Calculated properties

Within LAK on r²SCAN geometries, a Zn atom (bonded to 4 O; 2.62 Å from the defect) at an O vacancy holding one H (charge +1; as H on metal; the missing O was bonded to 2 Ga and 1 Zn; nearest metals Ga at 1.8 Å, Ga at 1.9 Å, Zn at 2.6 Å, Zn at 3.0 Å and Zn at 3.2 Å) in low-density a-InGaZnO4 model with ρ = 5.24 g·cm⁻³ (remark: such values missed their lab check; a learned potential made the glass) is found to have an electric quadrupole interaction constant C_Q(⁶⁷Zn) of -38.0 MHz.